Calculated properties

| crystal | symmetry | system | method | remark | result |
|---|---|---|---|---|---|
| tetragonal SrTiO3 | I4/mcm | Ir on Ti's site, net spin 1 μB at charge 0 and 0 μB at charge -1 | HISS | depends on the cell's size; may include a distortion of the host itself; from an extrapolated curve; such barriers missed their lab check, and real ones can be far lower | classical capture barrier from the configuration-coordinate curves (hole capture at charge -1) 0.62 eV |
| ordered Hf₀.₅Zr₀.₅O₂ | #7 | N_O–Sr_Hf complex, polar orthorhombic phase, Hf and Zr in alternate (001) planes, charge +2, at a 3-fold site of O, C1 symmetry, local vibrational mode: the 2nd highest of 2, an asymmetric O-N-O stretch | DFT (r2SCAN) | its lab check passed, but had no case like this | harmonic wavenumber 995 cm-1; harmonic wavenumber (¹⁵N in place of ¹⁴N at the defect's N) 975 cm-1 |
| amorphous In-Ga-Zn oxide (In:Ga:Zn = 3:1:1) | - | O atom (bonded to 2 In and 1 Ga; 3.95 Å from the defect) at an O vacancy with one H 2.2 Å away (charge -1; as H on metal; the missing O was bonded to 4 In; the metals nearest to the vacant site are In at 1.8 Å, In at 2.0 Å, In at 2.4 Å, In at 2.6 Å and In at 3.7 Å) | LAK on r²SCAN geometries | such values missed their lab check; a learned potential made the glass; it may ionize in a larger cell; metals trap two of the electrons, and in HSE06 such forms are almost never as stable as charge +1 | quadrupole coupling C_Q of ¹⁷O 4.63 MHz |
| Cl transfer from adsorbed Si₂Cl₆ to the surface, leaving adsorbed SiCl₂SiCl₃, on Si-terminated C54-TiSi₂(111) already bearing 3.7 N(CH₃)₂ per square nanometer | - | supercell area of 1.36 nm² | rev-vdW-DF2 | this method missed its lab check on clean surfaces' barriers; the barrier may be too low, as DFT didn't follow the whole path | activation barrier from the adsorbed reactant 0.85 eV; energy of the transition state relative to the gas-phase reactant 0.38 eV |